DFT results

Formula, Space group, Case, Method, Result, expt.
C8H14CuO12, P21, -, r2SCAN+rVV10, elastic stiffness C46 2.0 GPa, -
Mo5 Rh6 W1, Cmmm, -, r2SCAN, density of electronic states at ε_F 0.47 per eV per atom, -
Al1 Cu6 Mg5, Immm, -, r2SCAN, average QTAIM atomic volume of Mg 5.8 Å³; average QTAIM atomic volume of Cu 23.1 Å³; average QTAIM atomic volume of Al 9.7 Å³, -
CuZnSnO4, Imma, -, r2SCAN+U, mean atomic spin moment of copper including its induced spin density 1 μ_B, -
Ge1 Si1 Ti1, Fdd2, -, r2SCAN, R at λ = 450 nm 49 %; R at λ = 550 nm 50 %; R at λ = 633 nm 51 %; R at λ = 650 nm 51 %, -
MnNiZn2, I4/mmm, -, r2SCAN, density of electronic states at ε_F 0.45 per eV per atom, -
Ag1 Ge3 Te4, Pm, -, r2SCAN+rVV10, average QTAIM atomic volume of Ag 20.4 Å³; average QTAIM atomic volume of Ge 19.8 Å³; average QTAIM atomic volume of Te 31.5 Å³, -
NaAg2IrCl6, R-3, -, HSE06, calculated energy gap 3.49 eV, -
Ag2 F8 Hf1 K1, P-1, -, r2SCAN, shortest Hf–F distance 2.00 Å; shortest Ag–F distance 2.16 Å; shortest K–F distance 2.61 Å, -
Ba2 Ge1 Sb1 Te5, Cmc21, -, r2SCAN+rVV10, density of electronic states at ε_F 0.083 per eV per atom, -
Rh1 Ta1 Ti2, P4/mmm, -, r2SCAN, reflectance trough wavelength 440 nm; dip reflectance 46 %, -
Ce5 Nb2 O12, C2/m, -, r2SCAN+U, m_h* (∥ b) 39 m_0, -
Ba6 Bi2 P1 Sb1, P21/c, -, r2SCAN+rVV10, elastic stiffness C44 11.8 GPa; elastic stiffness C55 7.5 GPa; elastic stiffness C66 13.5 GPa; elastic stiffness C15 -0.4 GPa; elastic stiffness C25 -1.5 GPa; elastic stiffness C35 1.6 GPa, -
Al1 Ga1 Mg1 S4, Imma, -, r2SCAN shifted to the HSE06 gap, refractive index in the long-wavelength limit 2.41; electronic contribution to the dielectric constant 5.79; n(589 nm) 2.56; optical birefringence (λ → ∞) 0.023; birefringence (λ = 589 nm) 0.052; lowest photon energy with direct absorption coefficient α_dir ≥ 1 μm⁻¹ 2.21 eV, -
Ag1 Br6 Cs1 Tc1, P312, -, r2SCAN+rVV10 shifted to the HSE06 gap, refractive index in the long-wavelength limit 1.98; electronic contribution to the dielectric constant 3.91; n(589 nm) 2.26; optical birefringence (λ → ∞) 0.091; birefringence (λ = 589 nm) 0.348; lowest photon energy with direct absorption coefficient α_dir ≥ 1 μm⁻¹ 2.22 eV, -
Co4 Ge5, P-4c2, -, r2SCAN, cobalt 3d density of states at the Fermi energy per eV per cobalt atom 0.10; germanium 4s density of states at the Fermi energy per eV per germanium atom 0.005; germanium 4p density of states at the Fermi energy per eV per germanium atom 0.026, -
Co3 Ir1 La8, Cm, 193Ir Mössbauer spectrum, r2SCAN, isomer shift at Ir nuclei with respect to a metallic Ir absorber 3.72 mm/s, -
Se3 Zr1, P21/m, -, r2SCAN+SOC, r2SCAN band gap with spin-orbit coupling 0.56 eV, "optical gap = 1.2 eV (Se3 Zr1 type, optical absorption)"
Ag4 La3 Zn4, Immm, -, r2SCAN, minimum Zn–Zn interatomic distance 2.59 Å; shortest Ag–Zn distance 2.61 Å; shortest La–Zn distance 3.28 Å, -
Pt4 Rh2 Ta1, C2/m, -, r2SCAN, cell volume per atom 15.1 Å³ per atom, -
As4 Cd1 Mg1 Si2, I-4, -, HSE06, calculated E_g (direct) 1.90 eV; calculated band gap in the presence of spin-orbit coupling 1.83 eV, -
O8 P2 Tl1 W1, P-1, -, r2SCAN+U, conduction-band effective mass 3.00 m_0, -
BaGeP, P21/m, -, r2SCAN+rVV10, C_abs/V of a small sphere in water (400–700 nm) 13 μm²/μm³; C_abs/V of a small sphere in water (700–1350 nm) 8.5 μm²/μm³, -
Cl18 Nb6 Zr1, R-3, -, HSE06, calculated energy gap 1.26 eV, -